Ga2Al2PAs3 [P3m1] (-1% uniaxial strain along [0001]) was studied in GFN1-xTB (tight binding), where its volume equals 22.5 Å³ per atom.

Within DFT-LDA, MgTi$_{3}$N [Pm$\bar{3}$m, No. 221] is found to have a volume of 14.0 Å³ per atom.

Within MACE-MPA-0 (machine-learned potential), Y$_{3}$AlO$_{6}$ [R3, No. 146] (under 3 GPa pressure) is found to have a volume of 12.8 Å³ per atom.

Within DFT (PBEsol), HfTi2N [Cmc21] is found to have a volume of 14.5 Å³ per atom.